orthorhombic NiTiSi, -1.5% uniaxial strain parallel to [010] by DFT (PBE) -> maximum first-shell Si–neighbour separation r_max 2.627 Å, mean strain normal to the load axis 0.486 %
Nb2MgSr3O9 in P-3m1, #164, +0.5% uniaxial strain parallel to [11-20] by WC (remark: doubtful) -> directionally averaged hole effective mass (harmonic mean) 1.237 m₀
C15 Al2Sc by DFT (PBEsol) -> modulus of rigidity (Hill average) 73.63 GPa, isotropic Young's modulus in the Voigt–Reuss–Hill (VRH) scheme 174.6 GPa, elastic stiffness constant C11 199.2 GPa, elastic stiffness constant C12 39.30 GPa, elastic stiffness constant C44 69.68 GPa, Poisson's ratio (Voigt–Reuss–Hill average) 0.186
NbMoAl4 in F222, at 10 GPa by DFT (PBE) -> DOS within ~0.2 eV of EF 0.782 states/eV per atom